| Formula | Symmetry | Case | Theory | Remark | Result |
|---|---|---|---|---|---|
| 4H-silicon carbide | - | O_{i}, 4H polytype, neutral charge state, directionally averaged | r2SCAN + T-matrix and Boltzmann transport | this method missed its lab check; rough, as an atom is too loosely held to be harmonic; its structure depends on the supercell's size | lattice thermal conductivity at 300 K for a defect concentration of 1 × 10¹⁷ cm⁻³ 428 W m⁻¹ K⁻¹; κ_lat(300 K) at a defect concentration of 1×10¹⁸ cm⁻³ 423 W m⁻¹ K⁻¹; lattice thermal conductivity at 300 K for a defect concentration of 1 × 10¹⁹ cm⁻³ 390 W m⁻¹ K⁻¹; lattice thermal conductivity at 300 K for a defect concentration of 1 × 10²⁰ cm⁻³ 270 W m⁻¹ K⁻¹; lattice thermal conductivity at 300 K for a defect concentration of 1 × 10²¹ cm⁻³ 118 W m⁻¹ K⁻¹ |
| carbon | Fd-3m | Si_{C}, neutral, defect concentration 1 × 10²⁰ cm⁻³ | HSE06 (partly with r2SCAN force constants) + T-matrix and Boltzmann transport | the same calculation in r2SCAN missed its lab check | lattice thermal conductivity at 300 K with defect scattering from the mass difference only 1200 W m⁻¹ K⁻¹; lattice thermal conductivity at 300 K with defect scattering from force-constant changes only 1390 W m⁻¹ K⁻¹ |
| indium gallium zinc oxide | R3m | Mg_{In}, modeled as ordered, 1 x 10^20 defects per cm^3 of charge +1, ignoring phonon scattering by free carriers, mean over all directions | PBEsol (partly with r2SCAN force constants) + T-matrix and Boltzmann transport | the same calculation in r2SCAN missed its lab check on dopants that give free carriers; the defect's scattering is probably a little low; the real, disordered material conducts heat much less well | κph at 300 K for a 20 nm phonon-boundary scattering length 4.50 W m⁻¹ K⁻¹; κph at 300 K for a 100 nm phonon-boundary scattering length 7.23 W m⁻¹ K⁻¹; κph at 300 K for a 1000 nm phonon-boundary scattering length 11.8 W m⁻¹ K⁻¹ |
| wurtzite aluminum nitride | P6_3mc | H_{N}, charge state +2, free-carrier scattering neglected, directionally averaged | r2SCAN + T-matrix and Boltzmann transport | this method missed its lab check on dopants that give free carriers; the defect's scattering is probably a little low | lattice thermal conductivity at 300 K for a defect concentration of 1 × 10¹⁷ cm⁻³ 344 W m⁻¹ K⁻¹; κ_lat(300 K) at a defect concentration of 1×10¹⁸ cm⁻³ 337 W m⁻¹ K⁻¹; lattice thermal conductivity at 300 K for a defect concentration of 1 × 10¹⁹ cm⁻³ 290 W m⁻¹ K⁻¹; lattice thermal conductivity at 300 K for a defect concentration of 1 × 10²⁰ cm⁻³ 165 W m⁻¹ K⁻¹; lattice thermal conductivity at 300 K for a defect concentration of 1 × 10²¹ cm⁻³ 63.7 W m⁻¹ K⁻¹ |